Simulation summary

isolated system of one neutral manganese atom and one neutral iridium atom, lowest electronic state found, spin-unrestricted; scalar-relativistic r²SCAN; ⟨S**2⟩ at r = 0.7 Å: 6.03; ⟨S**2⟩ at r = 0.8 Å: 6.03; ⟨S**2⟩ at r = 0.9 Å: 6.04; ⟨S**2⟩ at r = 1 Å: 6.05; ⟨S**2⟩ at r = 1.1 Å: 6.06; ⟨S**2⟩ at r = 1.2 Å: 2.00
isolated system of one neutral neon atom and one neutral platinum atom, lowest electronic state found, spin-unrestricted; scalar-relativistic r²SCAN; ⟨S**2⟩ at r = 0.6 Å: 0.00; ⟨S**2⟩ at r = 0.7 Å: 0.47; ⟨S**2⟩ at r = 0.8 Å: 0.48; ⟨S**2⟩ at r = 0.9 Å: 0.00; ⟨S**2⟩ at r = 1 Å: 0.00; ⟨S**2⟩ at r = 1.1 Å: 0.00
isolated system of one neutral beryllium atom and one neutral cadmium atom, lowest electronic state found, spin-unrestricted; scalar-relativistic r²SCAN; ⟨S**2⟩ at r = 0.9 Å: 2.01; ⟨S**2⟩ at r = 1 Å: 2.01; ⟨S**2⟩ at r = 1.1 Å: 2.01; ⟨S**2⟩ at r = 1.2 Å: 2.01; ⟨S**2⟩ at r = 1.3 Å: 2.01; ⟨S**2⟩ at r = 1.4 Å: 2.02
isolated system of one neutral scandium atom and one neutral bromine atom, lowest electronic state found, spin-unrestricted; scalar-relativistic r²SCAN; ⟨S**2⟩ at r = 2 Å: 2.00; ⟨S**2⟩ at r = 2.2 Å: 2.00